First-principles data

compound  space group  case  theory  result
Mg4Ag11Be  Amm2  -  r2SCAN  formation energy -0.06 eV per atom
NaBa4SiS4  I-4  neutral S vacancy, S-rich  r2SCAN  formation energy 4.90 eV
CuTaO3  #62  -  r2SCAN  magnetic moment 0.00 μB per atom
2H epsilon-GaSe  -  -  G0W0@r2SCAN (with r2SCAN's spin-orbit coupling added)  computed least direct gap by G0W0 with spin-orbit coupling 1.88 eV; computed excess of the least direct gap over the band gap by G0W0 with spin-orbit coupling 0.00 eV
TaNb2Ga2C2  #194  -  r2SCAN  magnetic moment 0.00 μB per atom
Cs4PtSn9  #107  -  r2SCAN+rVV10  density 4.90 g/cm³; energy above competing phases 40 meV/atom; cohesive energy 3.22 eV/atom
UZr7B16  #191  uranium dissolved at low concentration  r2SCAN  heat of solution of the dopant -0.17 eV; heat of solution of the dopant at saturation 1.62 eV; change of volume by one atom of the dopant 7.1 Å³
Zn2Al  #164  -  r2SCAN  magnetic moment 0.00 μB per atom
SrRuSi2  #63  -  r2SCAN  formation energy -0.59 eV per atom
Mg2GeSiN4  #7  (010) surface plane  r2SCAN  adsorption energy of whole CH4 in r2SCAN -0.24 eV
NiAl2GeO6  Pna21  (011) surface  r2SCAN+U  surface energy 1.54 J/m²
Co2GaB2  Immm  -  r2SCAN  volume 9.6 Å³ per atom